Simulation summary

* amorphous Si37Te39Se24: r2SCAN+rVV10 (remark: a learned potential made the glass) density (d) 3.866 g cm⁻³, elastic modulus 16.572 GPa, average CN 2.760, mean bond length 2.439 Å, formation energy E_f -0.125 eV atom⁻¹
* amorphous 36.1Al2O3–63.9SiO2 (mol%): r2SCAN+rVV10 (remark: a learned potential made the glass) Cahill minimum lattice thermal conductivity at room temperature 1.2 W/(m K), Cahill-Pohl minimum thermal conductivity at high temperature 1.5 W/(m K), longitudinal acoustic velocity 6.63 km/s, transverse sound velocity 3.80 km/s
* amorphous 60HfO2–28ZrO2–12TiO2 (mol%): r2SCAN+rVV10 (remark: a learned potential made the glass; this method failed its lab check; its conductivities tend to be low) thermal conductivity (Allen-Feldman, 100 K) 0.421 W/(m K), thermal conductivity (Allen-Feldman, 150 K) 0.598 W/(m K), thermal conductivity (Allen-Feldman, 200 K) 0.733 W/(m K), thermal conductivity (Allen-Feldman, 250 K) 0.831 W/(m K), thermal conductivity (Allen-Feldman, 400 K) 0.989 W/(m K), thermal conductivity (Allen-Feldman, 500 K) 1.04 W/(m K)
* amorphous 58.1ZrO2–16.3Bi2O3–25.6TiO2 (mol%): r2SCAN+rVV10 (remark: a learned potential made the glass) high-frequency dielectric constant 5.05, static dielectric constant κ 26.2